Simulation summary

Formula & Space group & Method & Remark & Harmonic mean of the directional hole effective masses [m_e] \\
\hline
LaCrF6 & Fm-3m & r2SCAN meta-GGA & doubtful & 8.628 \\